[DFT-LDA] Sc4C2SbP in P-6m2, Bi substituting for Sb, 1 in 4 (remark: doubtful: it includes the strain energy of another functional's geometry): substitution energy E_sub = 0.27 eV
[r²SCAN+D4] La5Ag4Al in P4/mmm, Si substituting for Al, 1 in 4: substitution energy E_sub = -0.47 eV
[DFT (r2SCAN)] Au3Ni13 in Amm2, platinum on the gold site (next to 2 Au and 10 Ni), 1 in 6 (remark: doubtful: it includes the strain energy of another functional's geometry): substitution energy E_sub = -0.80 eV
[DFT-LDA] GaHg2CuSe4 in I-42m, cadmium on the mercury site, 1 in 8 (remark: doubtful: it includes the strain energy of another functional's geometry): substitution energy E_sub = -0.64 eV